Computed values

r²SCAN predicts that amorphous Si–Al–O–N (22.1 at.% Si, 18.1 at.% Al, 36.5 at.% O and 23.3 at.% N) (remark: a learned potential made the glass) has a static dielectric constant of 7.442.
r²SCAN gives amorphous Zr–Si–Ta–O (13.7 at.% Zr, 9.9 at.% Si, 8.3 at.% Ta and 68.1 at.% O) (remark: a learned potential made the glass) a static dielectric constant of 13.708.